DFT results

CaNi₂Ge₂ [I4/mmm], r²SCAN geometry / r2SCAN with spin–orbit coupling + Boltzmann transport with a constant mean free path (remark: the same calculation in r2SCAN missed its lab check) / apparent carrier concentration from the magnitude of the mean Hall coefficient at 295 K 14.5 ×10²² cm⁻³ / ratio of Hall mobility to mean free path (in nm) at 295 K 0.439 cm²/Vs
Pt₈In₂As [P4/mmm], r²SCAN geometry / r2SCAN with spin–orbit coupling + Boltzmann transport with a constant mean free path (remark: the same calculation in r2SCAN missed its lab check) / apparent carrier concentration from the magnitude of the mean Hall coefficient at 295 K 0.614 ×10²² cm⁻³ / ratio of Hall mobility to mean free path (in nm) at 295 K 3.82 cm²/Vs
hcp Sr [P63/mmc], r2SCAN structure / LAK + Boltzmann transport with a constant mean free path (remark: the same calculation in r2SCAN missed its lab check) / apparent carrier concentration from the magnitude of the mean Hall coefficient at 295 K 0.586 ×10²² cm⁻³ / ratio of Hall mobility to mean free path (in nm) at 295 K 3.63 cm²/Vs
Heusler ScPd₂Ga, r²SCAN geometry / r2SCAN + Boltzmann transport with a constant mean free path (remark: this method missed its lab check; the lattice has imaginary phonons at 295 K in one or more functionals) / apparent carrier concentration from the magnitude of the mean Hall coefficient at 295 K 6.01 ×10²² cm⁻³ / ratio of Hall mobility to mean free path (in nm) at 295 K 1.09 cm²/Vs